Simulation summary

crystal, symmetry, functional, result
Ga₃Pt₂La₃, Cmcm, r2SCAN, cell volume per atom 24.4 Å3/atom
InZnCo, Pmmm, r2SCAN, slope of ln(magnetic moment) vs. ln(volume) 2.47; incompressibility K 91.2 GPa
BiCsGeO₄, P2₁/m, r2SCAN shifted to the HSE06 gap with spin–orbit coupling, refractive index for 589 nm light polarised parallel to the c-axis 1.87; refractive index at 589 nm for light polarized along b 1.89; refractive index along a* (λ = 589 nm) 1.94
RuCa₃O₆, P2₁/c, r2SCAN, incompressibility 130 GPa